crystal, symmetry, functional, result
Fe2VO4, Imma, r²SCAN, ΔE_f -1.97 eV/atom
CsCrBr2Cl, P4/mmm, r2SCAN+rVV10, mass density 4.50 g/cm³; atomization energy per atom 3.36 eV/atom; total DOS at the Fermi energy 0.177 per eV per atom
manganese chromium ruthenium oxide Mn2CrRuO6, R3, r2SCAN+U, volume per atom 10.7 A^3/atom
nickel iron oxide Ni3Fe2O6, C2/m, r2SCAN+U, maximum on-site magnetic moment 3.97 μ_B; J_s 0.43 T; E(lowest non-FM order) − E(FM) -113 meV per magnetic atom